Computed values

* Ca6NbO8 (space group Fm-3m, #225): DFT (r2SCAN) volume 14 Å³ per atom